crystal; symmetry; functional; volume [Å³/atom]
Ba12PbZn12ZrS28; I4/m; HSEsol; 23.9
Ba6Mn5V2O3(PO4)(P2O7)5; P1; r2SCAN+U; 13.3
Sc2B3C; Cmcm; r²SCAN; 10.4
KBaSrYTi4O12; Imm2; HSE06; 12.7